Q: What does PBE+D3(BJ) give for Sb on the Mo site (SbMo) in TaWMo<sub>2</sub>Se<sub>8</sub> (No. 187) (dopant: Sb, 25%)?
A: The near-Fermi-level density of states (DOS, window half-width ≈ 0.4 eV) is 0.263 states/eV per atom.

Task: estimate the PBEsol result for Sc<sub>2</sub>InN<sub>3</sub> (No. 11).
Answer: In–neighbour distance averaged over the 6 closest atoms 2.315 angstrom

Q: What does PBE give for a film, in (110) orientation, of CoFe (about 12 Å thick, with platinum in place of the outermost iron)?
A: The work function Φ is 5.35 eV.

Task: estimate the PET-OMAD-S (machine-learned potential) result for a neutral C-site vacancy (VC) (next to 3 Nb and 3 Zr) in Zr<sub>3</sub>NbC<sub>4</sub> (No. 166) (32-atom cell, μ<sub>i</sub> = μ<sub>i</sub>(pure element)).
Answer: energy of formation 1.16 eV

Q: What does PET-OMat-S (machine-learned potential) give for a (11-20)-oriented NiCuSb<sub>2</sub> surface (No. 164) (film 4.0 angstroms in thickness)?
A: The γ<sub>surf</sub> is 0.73 J m-2.

Task: estimate the vdW-DF-C09 result for 3R-molybdenum diselenide (No. 160).
Answer: V/N 20.3 Å3/atom

Task: estimate the LDA (VWN) result for a nanosheet of niobium diselenide (No. 194) (3-layer).
Answer: near-Fermi-level density of states (DOS, window half-width ≈ 0.2 eV) 0.868 states/eV per atom

Q: What does revPBE give for C on the N site (CN) (site 3 of 3) in Al<sub>5</sub>GaN<sub>6</sub> (No. 157) (dopant: C, 16.7%)?
A: The net spin magnetization integrated over the cell is 1 μB and the highest spin magnetic moment among all atomic sites is 0.510 μB.

Q: What does PBEsol give for Ge3SSeTe (P3m1, No. 156)?
A: The ΔH<sub>f</sub> is -0.20 eV per atom.

Q: What does PBE give for Al on the Re site (AlRe) in PbRe<sub>2</sub>O<sub>6</sub> (No. 166) (on 1 of 6 sublattice sites)?
A: The length of lattice vector a is 10.47 angstrom, the c-axis length is 11.26 angstrom, the mean dopant–neighbour distance over the 6 closest atoms is 1.923 angstrom and the change in cell volume per atom is -2.582 %.

Task: estimate the MACE-MPA-0 (machine-learned potential) result for CsRb<sub>5</sub>Au<sub>2</sub>Ge<sub>8</sub> (No. 25).
Answer: polycrystalline shear wave velocity 1.386 km/s and θ<sub>D</sub>^el 141.2 K

Task: estimate the r²SCAN result for I on the Te site (ITe) (3-fold site) in a sheet of GeIn<sub>2</sub>Te<sub>4</sub> (on 1 of 16 sublattice sites).
Answer: near-Fermi-level density of states (DOS, window half-width ≈ 0.4 eV) 0.207 states/eV per atom

Q: What does HSE06 give for a (11-20)-oriented TiSiC<sub>2</sub> surface (No. 156) (film 4.9 angstroms in thickness)?
A: The valence band maximum below the vacuum level is 4.61 eV.

Task: estimate the PBE+U result for Li<sub>6</sub>VPO<sub>8</sub> (No. 6) (remark: doubtful: it includes the strain energy of another functional's geometry).
Answer: energy of mixing ΔE<sub>mix</sub> (reference states: Li<sub>3</sub>VO<sub>4</sub> and Li<sub>3</sub>PO<sub>4</sub>, both in space group Pmn21) 2.688 meV/atom

Q: What does r²SCAN give for a (11-20)-oriented K<sub>2</sub>ClBr surface (No. 166) (film 9.0 angstroms in thickness) (remark: doubtful: it includes the strain energy of another functional's geometry)?
A: The γ<sub>surf</sub> is 0.27 J m-2.

Q: What does PBE give for a (1 0 0)-oriented MnFeNi<sub>2</sub> surface (No. 119) (film 5.2 angstroms in thickness) (remark: not the ground state)?
A: The near-Fermi-level density of states (DOS, window half-width ≈ 0.2 eV) is 1.102 states/eV per atom, the spin polarisation near the Fermi level is -26.39 % and the highest spin magnetic moment among all atomic sites is 3.834 μB.

Task: estimate the LAK result for a neutral Cu interstitial defect (Cu<sub>i</sub>) in TaMoS<sub>4</sub> (No. 187) (24-atom cell, μ<sub>i</sub> = μ<sub>i</sub>(pure element)) (remark: doubtful: it includes the strain energy of another functional's geometry).
Answer: energy of formation 0.26 eV

Task: estimate the WC result for C on the N site (C<sub>N</sub>) (site 2 of 6) in TaVN<sub>2</sub> (No. 8) (dopant: C, 16.7%).
Answer: near-Fermi-level density of states (DOS, window half-width ≈ 0.4 eV) 0.187 states/eV per atom

Task: estimate the PBEsol result for a neutral Cu-site vacancy (VCu) in Pt<sub>2</sub>CuAl<sub>6</sub> (No. 164) (36-atom supercell) (remark: doubtful).
Answer: near-Fermi-level density of states (DOS, window half-width ≈ 0.4 eV) 0.335 states/eV per atom

Q: What does LDA give for 3R-molybdenum disulfide?
A: The theoretical direct band gap is 1.782 eV.

Task: estimate the WC result for HfZr<sub>2</sub>TiS<sub>6</sub>O<sub>2</sub> (No. 5).
Answer: ΔH<sub>f</sub> -1.78 eV per atom

Task: estimate the PBE result for a neutral H interstitial in rock-salt BaSe (Fm-3m) (32-atom cell).
Answer: net spin magnetization integrated over the cell 1 μB and highest spin magnetic moment among all atomic sites 0.181 μB

Q: What does HSE06@PBE give for Br substituting for I in TlI (Cmcm) (1 in 12)?
A: The theoretical maximum bandgap in the neighbourhood of the Fermi energy is 2.689 eV and the theoretical energy gap between occupied and unoccupied states is 2.689 eV.
Experimentally, undoped TlI (Cmcm) has a band gap of 2.79 eV.

Q: What does r²SCAN give for cubic Mo<sub>4</sub>GaSe<sub>8</sub> (remark: doubtful)?
A: The near-Fermi-level density of states (DOS, window half-width ≈ 0.4 eV) is 0.352 states/eV per atom and the spin polarisation near the Fermi level is -43.66 %.

Q: What does PBEsol give for a neutral C-site vacancy (VC) (site 2 of 3) in HfZr<sub>3</sub>C<sub>3</sub>N (No. 160) (32-atom supercell)?
A: The near-Fermi-level density of states (DOS, window half-width ≈ 0.4 eV) is 0.228 states/eV per atom.

Task: estimate the HSE06 result for Sn2Ge6TeSSe6 (Cm) (remark: doubtful: it includes the strain energy of another functional's geometry).
Answer: energy of mixing ΔE<sub>mix</sub> (reference states: SnGe<sub>3</sub>SSe<sub>3</sub> and SnGe<sub>3</sub>TeSe<sub>3</sub>, both in space group Pm) 5.463 meV/atom

Q: What does MACE-MPA-0+D3(BJ) (machine-learned potential) give for Cd<sub>4</sub>HgTe<sub>5</sub> (No. 44)?
A: The ΔH<sub>f</sub> is -0.30 eV per atom.

Q: What does PBEsol give for a neutral F interstitial in HfZr3O8 (Pmm2) (24-atom cell)?
A: The greatest distance moved by any host atom is 0.214 angstrom.

Task: estimate the LDA result for a sheet of Bi2Te2Se (R3m) (1 layer).
Answer: theoretical direct band gap 1.211 eV
Measurements on bulk Bi2Te2Se (R-3m) find a band gap of 0.3 eV.

Task: estimate the MACE-MPA-0 (machine-learned potential) result for a (1 0 0)-oriented titanium orthosilicate surface (No. 65) (film 9.4 angstroms in thickness).
Answer: γ<sub>surf</sub> 0.71 J m-2

Q: What does PBEsol give for LuIn<sub>3</sub>Al<sub>4</sub>O<sub>12</sub> (No. 146)?
A: The effective mass of electrons is 0.31 m_e.

Q: What does PBEsol give for a (0 1 0)-oriented Ni<sub>2</sub>GeSi surface (No. 31) (film 5.3 angstroms in thickness)?
A: The γ<sub>surf</sub> is 1.92 J m-2.